Computed values

F6Mg2Zn (space group P321, #150), temperature: 300 by Boltzmann equation in PET-MAD, on a structure that the potential relaxed and DFT didn't => cutoff MFP giving half of the total lattice thermal conductivity at 300 K by the BTE with a machine-learned force field 32.2 nm
RbCaBi (space group Pnma), temperature: 300 by Boltzmann equation in PET-MAD (on a structure that the potential relaxed and DFT didn't) => cutoff MFP giving half of the total lattice thermal conductivity at 300 K by the BTE with a machine-learned force field 19.4 nm
GeO4Si (space group Cmcm, #63), temperature: 300 by Boltzmann equation in PET-MAD (on a structure that the potential relaxed and DFT didn't) => cutoff MFP giving half of the total lattice thermal conductivity at 300 K by the BTE with a machine-learned force field 61.0 nm
HfS3 (space group P2_1/m, #11), temperature: 300 by Boltzmann equation in PET-MAD (on a structure that the potential relaxed and DFT didn't) => cutoff MFP giving half of the total lattice thermal conductivity at 300 K by the BTE with a machine-learned force field 90.8 nm
F6GaSc (space group R-3, #148), temperature: 300 by Boltzmann equation in PET-MAD (on a structure that the potential relaxed and DFT didn't) => cutoff MFP giving half of the total lattice thermal conductivity at 300 K by the BTE with a machine-learned force field 8.7 nm
MgSiS3 (space group C222), temperature: 300 by Boltzmann equation in PET-MAD (on a structure that the potential relaxed and DFT didn't) => cutoff MFP giving half of the total lattice thermal conductivity at 300 K by the BTE with a machine-learned force field 75.4 nm
elpasolite K2LiScF6 (space group Fm-3m), temperature: 300 by Boltzmann equation in PET-MAD (on a structure that the potential relaxed and DFT didn't) => cutoff MFP giving half of the total lattice thermal conductivity at 300 K by the BTE with a machine-learned force field 1.9 nm
Be2F8Zr (space group P-42m, #111), temperature: 300 by Boltzmann equation in PET-OMAD (on a structure that the potential relaxed and DFT didn't) => cutoff MFP giving half of the total lattice thermal conductivity at 300 K by the BTE with a machine-learned force field 35.6 nm